Simulation summary

crystal, symmetry, case, observed, functional, remark, CBM depth below vacuum [eV]
rhombohedral Ga₂AsBi(112̄0) slab, R3m, 4.2 Å film, -, GGA-PBEsol, -, 3.75
diamond cubic Si(001) slab, Fd3̄m, "9.5 Å film, hydrogen-capped", -, GGA-PBEsol, -, 3.88
ZrO₂, -, "film, in (100) orientation,, about 8 Å thick, with Se for the outermost O", -, GGA-PBE, "doubtful: the cells may differ in a second way, such as a distortion that only some of them made, so their differences needn't come from the stated change", 4.62
beta-Si₃N₄(0001) slab, -, 5.8 Å film, Si3N4 (amorphous): electron affinity = 2 eV, vdW-DF-cx, -, 3.88
GaBi₂SbTe₆, -, two-dimensional crystal, -, AM05, -, 4.76
trigonal In₂AlP₂As(112̄0) slab, P3m1, 10.4 Å film, -, rev-vdW-DF2, -, 4.33
PbTe, -, "(010) film, about 8 Å thick, with S for the outermost Te", -, HSEsol, -, 4.20
trigonal Cd₂SeTe(112̄0) slab, P3m1, 4.4 Å film, -, PBE0@PBE, -, 2.93
VReS₄, -, two-dimensional crystal, -, LDA, -, 4.49
SrS, -, "film, in (110) orientation,, about 8 Å thick, with Sn for the outermost Sr", -, GGA-PBE, -, 4.18
hexagonal MoSeTe, P6₃mc, "two-dimensional crystal, 1 layer", -, PBE0, doubtful, 3.06
trigonal Ga₂SeS, P3m1, "two-dimensional crystal, 2 layers", -, optB88-vdW, -, 3.94
In6Se3Te2S, Cm, "sheet, 1 layer", -, HSE06@PBE, doubtful, 3.89
SnGe3O4, -, sheet, -, GGA-PBEsol, doubtful, 3.08
monoclinic In₃PAsSb(010) slab, Cm, 8.9 Å film, -, optB86b-vdW, -, 4.11
In3P2As, P3m1, "(11-20) surface, 4.3 Å film", -, PBE+D3(BJ), -, 3.34
WSSe, -, "Cr_W in a sheet, 25% Cr", -, HSEsol, doubtful, 3.89
rhombohedral Be₂PI, R3m, "two-dimensional crystal, 3 layers", -, PBE+D3(BJ), doubtful, 5.22
rhombohedral CdZn₄S₄Se(112̄0) slab, R3m, 7.8 Å film, -, GGA-PBE, -, 3.79
monoclinic Mo₃Se₅Te, Cm, "two-dimensional crystal, 1 layer", -, rev-vdW-DF2, doubtful, 3.83
wurtzite ZnS, P63mc, "(10-10) surface, 13.1 Å film", "ZnS (cubic, F-43m): electron affinity = 3.9 eV (298 K)", GGA-PBEsol, -, 3.75
rhombohedral B₂AsSb(112̄0) slab, R3m, 8.9 Å film, -, LDA, -, 4.80
orthorhombic HfGeO₄(100) slab, Cmmm, 9.7 Å film, -, LDA, -, 7.20
CdZnS2, R3m, "(11-20) surface, 6.0 Å film", -, PBE+D3(BJ), -, 3.74